compound, symmetry, functional, remark, result
rhombohedral Ba10As5ClBr4, No. 166, PET-OMat-S (machine-learned potential), -, single-crystal elastic constant C44 13.17 GPa; Poisson's ratio ν_H in the Hill approximation 0.252; aggregate compressional wave velocity V_P 3.045 km s⁻¹; transverse sound velocity v_t of the polycrystalline aggregate 1.753 km s⁻¹; Debye temperature derived from elastic moduli 170.1 K
trigonal In2PSb, No. 156, PET-OMAD-S (machine-learned potential), -, single-crystal elastic constant C44 19.40 GPa; Poisson's ratio ν_H in the Hill approximation 0.312; Vickers hardness (empirical model) 3.261 GPa; aggregate compressional wave velocity V_P 3.848 km s⁻¹; transverse sound velocity v_t of the polycrystalline aggregate 2.013 km s⁻¹; Debye temperature derived from elastic moduli 216.3 K
rhombohedral zinc germanium nitride, No. 160, RPBE, -, single-crystal elastic constant C44 64.37 GPa
tetragonal WVSi, No. 107, PET-OMat-S (machine-learned potential), -, single-crystal elastic constant C44 77.52 GPa; Poisson's ratio ν_H in the Hill approximation 0.328; aggregate compressional wave velocity V_P 5.630 km s⁻¹; transverse sound velocity v_t of the polycrystalline aggregate 2.848 km s⁻¹; Debye temperature derived from elastic moduli 393.8 K
trigonal Zn6SSe4Te, No. 156, Stillinger-Weber (force field), -, single-crystal elastic constant C44 27.87 GPa; Poisson's ratio ν_H in the Hill approximation 0.317; aggregate compressional wave velocity V_P 4.919 km s⁻¹; transverse sound velocity v_t of the polycrystalline aggregate 2.544 km s⁻¹; Debye temperature derived from elastic moduli 296.4 K
Hg5S3Se2, R3m, MACE-MPA-0 (machine-learned potential), -, single-crystal elastic constant C44 11.52 GPa
HfZr4C2N3, R-3m, PET-OMat-S (machine-learned potential), -, single-crystal elastic constant C44 157.9 GPa; Poisson's ratio ν_H in the Hill approximation 0.236; aggregate compressional wave velocity V_P 7.249 km s⁻¹; transverse sound velocity v_t of the polycrystalline aggregate 4.263 km s⁻¹; Debye temperature derived from elastic moduli 607.2 K
trigonal InScMn2O6, No. 164, MACE-MPA-0 (machine-learned potential), -, single-crystal elastic constant C44 91.56 GPa
Fe2Co3Ni2, I4mm, MEAM (force field), -, single-crystal elastic constant C44 96.90 GPa
trigonal BaHg2P2, No. 164, PET-OMat-S (machine-learned potential), -, single-crystal elastic constant C44 10.45 GPa; Poisson's ratio ν_H in the Hill approximation 0.324; aggregate compressional wave velocity V_P 3.069 km s⁻¹; transverse sound velocity v_t of the polycrystalline aggregate 1.566 km s⁻¹; Debye temperature derived from elastic moduli 175.2 K
tetragonal InGa4As5, No. 119, PBEsol, -, single-crystal elastic constant C44 48.78 GPa; Poisson's ratio ν_H in the Hill approximation 0.256; Vickers hardness (empirical model) 5.809 GPa; aggregate compressional wave velocity V_P 4.673 km s⁻¹; transverse sound velocity v_t of the polycrystalline aggregate 2.675 km s⁻¹; Debye temperature derived from elastic moduli 307.9 K
Ag2TaNbO6, R3, MACE-MPA-0 (machine-learned potential), -, single-crystal elastic constant C44 29.67 GPa; Poisson's ratio ν_H in the Hill approximation 0.357; aggregate compressional wave velocity V_P 4.787 km s⁻¹; transverse sound velocity v_t of the polycrystalline aggregate 2.260 km s⁻¹; Debye temperature derived from elastic moduli 324.6 K
Au3Mg, Pm-3m, PBE, -, single-crystal elastic constant C44 41.64 GPa; Poisson's ratio ν_H in the Hill approximation 0.390; aggregate compressional wave velocity V_P 3.211 km s⁻¹; transverse sound velocity v_t of the polycrystalline aggregate 1.363 km s⁻¹; Debye temperature derived from elastic moduli 175.1 K
tetragonal Li2Ga5, No. 127, PET-OMAD-S (machine-learned potential), -, single-crystal elastic constant C44 15.95 GPa; Poisson's ratio ν_H in the Hill approximation 0.322; aggregate compressional wave velocity V_P 3.743 km s⁻¹; transverse sound velocity v_t of the polycrystalline aggregate 1.917 km s⁻¹; Debye temperature derived from elastic moduli 253.3 K
rhombohedral Fe2MnNi2, No. 166, MACE-MPA-0 (machine-learned potential), -, single-crystal elastic constant C44 67.06 GPa
trigonal Ga2AlAs3, No. 156, PET-MAD-S 1.6 (machine-learned potential), -, single-crystal elastic constant C44 35.30 GPa
tetragonal CoPt2Ni, No. 119, EAM (force field), -, single-crystal elastic constant C44 86.60 GPa; Poisson's ratio ν_H in the Hill approximation 0.380; aggregate compressional wave velocity V_P 4.316 km s⁻¹; transverse sound velocity v_t of the polycrystalline aggregate 1.900 km s⁻¹; Debye temperature derived from elastic moduli 273.3 K
trigonal InAl2P3, No. 156, GFN1-xTB (tight binding), -, single-crystal elastic constant C44 27.35 GPa
tetragonal Cu2InAlTe4, No. 82, SevenNet-l3i5+D3(BJ) (machine-learned potential), -, single-crystal elastic constant C44 27.57 GPa; Poisson's ratio ν_H in the Hill approximation 0.343; aggregate compressional wave velocity V_P 3.738 km s⁻¹; transverse sound velocity v_t of the polycrystalline aggregate 1.830 km s⁻¹; Debye temperature derived from elastic moduli 200.8 K
rhombohedral Na2TaNbO6, No. 146, SevenNet-0 (machine-learned potential), -, single-crystal elastic constant C44 40.50 GPa
hexagonal Hf2W3N5, No. 187, PET-OMat-S (machine-learned potential), -, single-crystal elastic constant C44 98.30 GPa; Poisson's ratio ν_H in the Hill approximation 0.296; aggregate compressional wave velocity V_P 5.793 km s⁻¹; transverse sound velocity v_t of the polycrystalline aggregate 3.120 km s⁻¹; Debye temperature derived from elastic moduli 467.2 K
hexagonal ZrRu3B2, No. 191, SevenNet-l3i5 (machine-learned potential), -, single-crystal elastic constant C44 100.2 GPa; Poisson's ratio ν_H in the Hill approximation 0.351; aggregate compressional wave velocity V_P 6.397 km s⁻¹; transverse sound velocity v_t of the polycrystalline aggregate 3.061 km s⁻¹; Debye temperature derived from elastic moduli 438.0 K
GaBi3Al4O12, R3, SevenNet-l3i5 (machine-learned potential), -, single-crystal elastic constant C44 66.00 GPa; Poisson's ratio ν_H in the Hill approximation 0.273; aggregate compressional wave velocity V_P 5.728 km s⁻¹; transverse sound velocity v_t of the polycrystalline aggregate 3.199 km s⁻¹; Debye temperature derived from elastic moduli 478.0 K
rhombohedral Li4AgCl5, No. 166, PET-OMAD-S (machine-learned potential), -, single-crystal elastic constant C44 15.87 GPa; Poisson's ratio ν_H in the Hill approximation 0.290; aggregate compressional wave velocity V_P 4.423 km s⁻¹; transverse sound velocity v_t of the polycrystalline aggregate 2.404 km s⁻¹; Debye temperature derived from elastic moduli 310.0 K
HgZnS2, P3m1, Stillinger-Weber (force field), -, single-crystal elastic constant C44 23.02 GPa; Poisson's ratio ν_H in the Hill approximation 0.353; aggregate compressional wave velocity V_P 4.485 km s⁻¹; transverse sound velocity v_t of the polycrystalline aggregate 2.139 km s⁻¹; Debye temperature derived from elastic moduli 254.5 K
rhombohedral WV6N7, No. 148, PET-OMat-S (machine-learned potential), -, single-crystal elastic constant C44 111.7 GPa; Poisson's ratio ν_H in the Hill approximation 0.337; aggregate compressional wave velocity V_P 7.330 km s⁻¹; transverse sound velocity v_t of the polycrystalline aggregate 3.638 km s⁻¹; Debye temperature derived from elastic moduli 584.0 K
tetragonal AgCd, No. 123, PET-OMat-S (machine-learned potential), doubtful: it relaxed to a cell whose proportions differ from the given one's by over 8%, single-crystal elastic constant C44 31.81 GPa; Poisson's ratio ν_H in the Hill approximation 0.362; aggregate compressional wave velocity V_P 3.175 km s⁻¹; transverse sound velocity v_t of the polycrystalline aggregate 1.475 km s⁻¹; Debye temperature derived from elastic moduli 183.9 K
hexagonal Mo3InTe3, No. 176, PET-OMAD-S (machine-learned potential), -, single-crystal elastic constant C44 24.78 GPa; Poisson's ratio ν_H in the Hill approximation 0.244; aggregate compressional wave velocity V_P 3.003 km s⁻¹; transverse sound velocity v_t of the polycrystalline aggregate 1.747 km s⁻¹; Debye temperature derived from elastic moduli 198.2 K
TaAs, I41md, r²SCAN+SOC, -, single-crystal elastic constant C44 96.88 GPa; Poisson's ratio ν_H in the Hill approximation 0.269; aggregate compressional wave velocity V_P 5.137 km s⁻¹; transverse sound velocity v_t of the polycrystalline aggregate 2.888 km s⁻¹; Debye temperature derived from elastic moduli 369.1 K
rhombohedral Ge7Si3, No. 160, GFN1-xTB (tight binding), -, single-crystal elastic constant C44 33.62 GPa; Poisson's ratio ν_H in the Hill approximation 0.283; Vickers hardness (empirical model) 5.624 GPa; aggregate compressional wave velocity V_P 5.431 km s⁻¹; transverse sound velocity v_t of the polycrystalline aggregate 2.990 km s⁻¹; Debye temperature derived from elastic moduli 345.8 K
Pd3PtNiSi5, P4mm, PET-OMat-S (machine-learned potential), -, single-crystal elastic constant C44 11.93 GPa; Poisson's ratio ν_H in the Hill approximation 0.469; aggregate compressional wave velocity V_P 4.601 km s⁻¹; transverse sound velocity v_t of the polycrystalline aggregate 1.111 km s⁻¹; Debye temperature derived from elastic moduli 157.6 K
ZnSiN2, R3m, PET-OMAD-S (machine-learned potential), -, single-crystal elastic constant C44 74.80 GPa; Poisson's ratio ν_H in the Hill approximation 0.284; aggregate compressional wave velocity V_P 7.934 km s⁻¹; transverse sound velocity v_t of the polycrystalline aggregate 4.355 km s⁻¹; Debye temperature derived from elastic moduli 660.8 K